crystal  space group  system  method  remark  result
CrB-type tantalum monoboride  -  electrons as charge carriers  HSE06 + spin-orbit coupling  -  S (900 K, doping 1e+18 cm⁻³) -33 uV/K; S (900 K, doping 1e+19 cm⁻³) -33 uV/K; S (900 K, doping 1e+20 cm⁻³) -33 uV/K; S (900 K, doping 1e+21 cm⁻³) -32 uV/K
trigonal dilithium hexafluorozirconate  -  hole carriers  r²SCAN + spin-orbit coupling  The holes are so heavy that they may hop rather than move in bands, which the calculation assumes  S (900 K, doping 1e+18 cm⁻³) 986 uV/K; S (900 K, doping 1e+19 cm⁻³) 788 uV/K; S (900 K, doping 1e+20 cm⁻³) 590 uV/K; S (900 K, doping 1e+21 cm⁻³) 392 uV/K
Ba4MgSi2N6  Fddd  holes  r²SCAN + spin-orbit coupling  -  S (900 K, doping 1e+18 cm⁻³) 794 uV/K; S (900 K, doping 1e+19 cm⁻³) 595 uV/K; S (900 K, doping 1e+20 cm⁻³) 396 uV/K; S (900 K, doping 1e+21 cm⁻³) 196 uV/K
Sr4Hf3O10  I4/mmm  electrons  r²SCAN + spin-orbit coupling  -  S (900 K, doping 1e+18 cm⁻³) -599 uV/K; S (900 K, doping 1e+19 cm⁻³) -401 uV/K; S (900 K, doping 1e+20 cm⁻³) -212 uV/K; S (900 K, doping 1e+21 cm⁻³) -92 uV/K
Ge$_{2}$OF$_{4}$  Cc  electrons as charge carriers  HSE06 + spin-orbit coupling  -  S (900 K, doping 1e+18 cm⁻³) -708 uV/K; S (900 K, doping 1e+19 cm⁻³) -510 uV/K; S (900 K, doping 1e+20 cm⁻³) -312 uV/K; S (900 K, doping 1e+21 cm⁻³) -123 uV/K
SrCaO$_{2}$  R$\bar{3}$m  electrons as charge carriers  HSE06 + spin-orbit coupling  -  S (900 K, doping 1e+18 cm⁻³) -662 uV/K; S (900 K, doping 1e+19 cm⁻³) -465 uV/K; S (900 K, doping 1e+20 cm⁻³) -270 uV/K; S (900 K, doping 1e+21 cm⁻³) -103 uV/K
AgScP2Se6  P-31c  electrons  HSE06 + spin-orbit coupling  -  S (900 K, doping 1e+18 cm⁻³) -762 uV/K; S (900 K, doping 1e+19 cm⁻³) -564 uV/K; S (900 K, doping 1e+20 cm⁻³) -365 uV/K; S (900 K, doping 1e+21 cm⁻³) -163 uV/K
Pb$_{2}$(BO$_{3}$)Br  P321  electrons as charge carriers  r²SCAN + spin-orbit coupling  -  S (900 K, doping 1e+18 cm⁻³) -741 uV/K; S (900 K, doping 1e+19 cm⁻³) -542 uV/K; S (900 K, doping 1e+20 cm⁻³) -345 uV/K; S (900 K, doping 1e+21 cm⁻³) -155 uV/K
Ag4CdSi2S7  Cc  holes  HSE06 + spin-orbit coupling  -  S (900 K, doping 1e+18 cm⁻³) 672 uV/K; S (900 K, doping 1e+19 cm⁻³) 473 uV/K; S (900 K, doping 1e+20 cm⁻³) 276 uV/K; S (900 K, doping 1e+21 cm⁻³) 87 uV/K
YWN$_{3}$  C2/c  electrons as charge carriers  HSE06 + spin-orbit coupling  -  S (900 K, doping 1e+18 cm⁻³) -786 uV/K; S (900 K, doping 1e+19 cm⁻³) -588 uV/K; S (900 K, doping 1e+20 cm⁻³) -390 uV/K; S (900 K, doping 1e+21 cm⁻³) -194 uV/K
AgZn3InS5  P1  electrons  r²SCAN + spin-orbit coupling  -  S (900 K, doping 1e+18 cm⁻³) -430 uV/K; S (900 K, doping 1e+19 cm⁻³) -238 uV/K; S (900 K, doping 1e+20 cm⁻³) -89 uV/K
calcium wolframate (CaWO$_{4}$)  I4$_{1}$/a  electrons as charge carriers  HSE06 + spin-orbit coupling  -  S (900 K, doping 1e+18 cm⁻³) -810 uV/K; S (900 K, doping 1e+19 cm⁻³) -612 uV/K; S (900 K, doping 1e+20 cm⁻³) -414 uV/K; S (900 K, doping 1e+21 cm⁻³) -220 uV/K
Cd2TeSe  R3m  electrons  r²SCAN + spin-orbit coupling  The undoped crystal's own electrons and holes change the coefficient by 10 μV/K or more up to 10¹⁸ per cm³ at 900 K, and the second set's often at heavier doping and lower temperature too. Those values hang on the gap, and on giving electrons and holes the same relaxation time. r2SCAN usually makes a gap too narrow. HSE06 gives these bands a gap of 0.77 eV  S (900 K, doping 1e+18 cm⁻³) -225 uV/K; S (900 K, doping 1e+19 cm⁻³) -170 uV/K; S (900 K, doping 1e+20 cm⁻³) -65 uV/K
Li3DySb2  P-3m1  electrons  r²SCAN + spin-orbit coupling  The undoped crystal's own electrons and holes change the coefficient by 10 μV/K or more up to 10²⁰ per cm³ at 300 K, up to 10²⁰ at 600 K and up to 10²⁰ at 900 K, and the second set's often at heavier doping and lower temperature too. Those values hang on the overlap, and on giving electrons and holes the same relaxation time. r2SCAN can close a real gap. In the DFT code and without spin-orbit coupling, HSE06 gives these bands a gap of 0.12 eV  S (900 K, doping 1e+18 cm⁻³) -32 uV/K; S (900 K, doping 1e+19 cm⁻³) -40 uV/K; S (900 K, doping 1e+20 cm⁻³) -107 uV/K; S (900 K, doping 1e+21 cm⁻³) -110 uV/K
caesium bromate (CsBrO$_{3}$)  R3m  hole carriers  HSE06 + spin-orbit coupling  -  S (900 K, doping 1e+18 cm⁻³) 774 uV/K; S (900 K, doping 1e+19 cm⁻³) 576 uV/K; S (900 K, doping 1e+20 cm⁻³) 380 uV/K; S (900 K, doping 1e+21 cm⁻³) 197 uV/K
Ba$_{4}$Bi$_{2}$O  P2$_{1}$/m  hole carriers  HSE06 + spin-orbit coupling  -  S (900 K, doping 1e+18 cm⁻³) 70 uV/K; S (900 K, doping 1e+19 cm⁻³) 378 uV/K; S (900 K, doping 1e+20 cm⁻³) 212 uV/K; S (900 K, doping 1e+21 cm⁻³) 59 uV/K
CsPrS$_{2}$  R$\bar{3}$m  hole carriers  HSE06  -  S (900 K, doping 1e+18 cm⁻³) 791 uV/K; S (900 K, doping 1e+19 cm⁻³) 593 uV/K; S (900 K, doping 1e+20 cm⁻³) 397 uV/K; S (900 K, doping 1e+21 cm⁻³) 214 uV/K
Cd$_{2}$Zn$_{2}$TeSe$_{3}$  C2  electrons as charge carriers  r²SCAN + spin-orbit coupling  -  S (900 K, doping 1e+18 cm⁻³) -362 uV/K; S (900 K, doping 1e+19 cm⁻³) -179 uV/K; S (900 K, doping 1e+20 cm⁻³) -63 uV/K
CaMg$_{2}$(SO$_{4}$)$_{3}$  P6$_{3}$/m  hole carriers  HSE06 + spin-orbit coupling  The holes are so heavy that they may hop rather than move in bands, which the calculation assumes  S (900 K, doping 1e+18 cm⁻³) 901 uV/K; S (900 K, doping 1e+19 cm⁻³) 703 uV/K; S (900 K, doping 1e+20 cm⁻³) 505 uV/K; S (900 K, doping 1e+21 cm⁻³) 307 uV/K
KTlCl$_{4}$  I4$_{1}$/a  hole carriers  HSE06 + spin-orbit coupling  The holes are so heavy that they may hop rather than move in bands, which the calculation assumes  S (900 K, doping 1e+18 cm⁻³) 848 uV/K; S (900 K, doping 1e+19 cm⁻³) 649 uV/K; S (900 K, doping 1e+20 cm⁻³) 451 uV/K; S (900 K, doping 1e+21 cm⁻³) 254 uV/K
Pb4Zr3TiO12  I4mm  holes  HSE06 + spin-orbit coupling  -  S (900 K, doping 1e+18 cm⁻³) 642 uV/K; S (900 K, doping 1e+19 cm⁻³) 444 uV/K; S (900 K, doping 1e+20 cm⁻³) 251 uV/K; S (900 K, doping 1e+21 cm⁻³) 97 uV/K
La3Ga4Cl  I4/mcm  electrons  HSE06 + spin-orbit coupling  -  S (900 K, doping 1e+18 cm⁻³) 1 uV/K; S (900 K, doping 1e+19 cm⁻³) 1 uV/K; S (900 K, doping 1e+20 cm⁻³) 1 uV/K; S (900 K, doping 1e+21 cm⁻³) 9 uV/K
La$_{6}$WO$_{12}$  R$\bar{3}$  electrons as charge carriers  HSE06 + spin-orbit coupling  The electrons are so heavy that they may hop rather than move in bands, which the calculation assumes  S (900 K, doping 1e+18 cm⁻³) -783 uV/K; S (900 K, doping 1e+19 cm⁻³) -584 uV/K; S (900 K, doping 1e+20 cm⁻³) -385 uV/K; S (900 K, doping 1e+21 cm⁻³) -180 uV/K
AgPSe$_{3}$  C2/m  electrons as charge carriers  r²SCAN + spin-orbit coupling  The undoped crystal's own electrons and holes change the coefficient by 10 μV/K or more up to 10¹⁹ per cm³ at 900 K, and the second set's often at heavier doping and lower temperature too. Those values hang on the gap, and on giving electrons and holes the same relaxation time. r2SCAN usually makes a gap too narrow. HSE06 gives these bands a gap of 1.53 eV  S (900 K, doping 1e+18 cm⁻³) -296 uV/K; S (900 K, doping 1e+19 cm⁻³) -524 uV/K; S (900 K, doping 1e+20 cm⁻³) -341 uV/K; S (900 K, doping 1e+21 cm⁻³) -151 uV/K
tristrontium tetraphosphate (Sr$_{3}$P$_{4}$O$_{13}$)  P$\bar{1}$  hole carriers  r²SCAN + spin-orbit coupling  The holes are so heavy that they may hop rather than move in bands, which the calculation assumes  S (900 K, doping 1e+18 cm⁻³) 779 uV/K; S (900 K, doping 1e+19 cm⁻³) 581 uV/K; S (900 K, doping 1e+20 cm⁻³) 382 uV/K; S (900 K, doping 1e+21 cm⁻³) 182 uV/K
beta-tricadmium tellurate  -  hole carriers  HSE06 + spin-orbit coupling  -  S (900 K, doping 1e+18 cm⁻³) 854 uV/K; S (900 K, doping 1e+19 cm⁻³) 656 uV/K; S (900 K, doping 1e+20 cm⁻³) 458 uV/K; S (900 K, doping 1e+21 cm⁻³) 260 uV/K
Pb$_{3}$ZrTi$_{2}$O$_{9}$  Cm  hole carriers  r²SCAN + spin-orbit coupling  -  S (900 K, doping 1e+18 cm⁻³) 642 uV/K; S (900 K, doping 1e+19 cm⁻³) 444 uV/K; S (900 K, doping 1e+20 cm⁻³) 250 uV/K; S (900 K, doping 1e+21 cm⁻³) 88 uV/K
Cd3BeO4  Pmn21  electrons  HSE06 + spin-orbit coupling  -  S (900 K, doping 1e+18 cm⁻³) -464 uV/K; S (900 K, doping 1e+19 cm⁻³) -270 uV/K; S (900 K, doping 1e+20 cm⁻³) -107 uV/K
Ag$_{3}$(NO$_{3}$)$_{2}$(N$_{3}$)  Cmc2$_{1}$  electrons as charge carriers  r²SCAN + spin-orbit coupling  -  S (900 K, doping 1e+18 cm⁻³) -768 uV/K; S (900 K, doping 1e+19 cm⁻³) -570 uV/K; S (900 K, doping 1e+20 cm⁻³) -372 uV/K; S (900 K, doping 1e+21 cm⁻³) -174 uV/K
SrCaF$_{4}$  R$\bar{3}$m  electrons as charge carriers  HSE06 + spin-orbit coupling  -  S (900 K, doping 1e+18 cm⁻³) -555 uV/K; S (900 K, doping 1e+19 cm⁻³) -358 uV/K; S (900 K, doping 1e+20 cm⁻³) -173 uV/K
LiMoS$_{2}$  P$\bar{1}$  electrons as charge carriers  HSE06 + spin-orbit coupling  -  S (900 K, doping 1e+18 cm⁻³) -753 uV/K; S (900 K, doping 1e+19 cm⁻³) -556 uV/K; S (900 K, doping 1e+20 cm⁻³) -359 uV/K; S (900 K, doping 1e+21 cm⁻³) -166 uV/K
MgNi$_{3}$B$_{2}$  P6$_{4}$22  electrons as charge carriers  r²SCAN + spin-orbit coupling  The undoped crystal's own electrons and holes change the coefficient by 10 μV/K or more up to 10²¹ per cm³ at 300 K, up to 10²¹ at 600 K and up to 10²¹ at 900 K, and the second set's often at heavier doping and lower temperature too. Those values, of which some even have their sign reversed, hang on the overlap, and on giving electrons and holes the same relaxation time. r2SCAN can close a real gap  S (900 K, doping 1e+18 cm⁻³) 26 uV/K; S (900 K, doping 1e+19 cm⁻³) 26 uV/K; S (900 K, doping 1e+20 cm⁻³) 25 uV/K; S (900 K, doping 1e+21 cm⁻³) 9 uV/K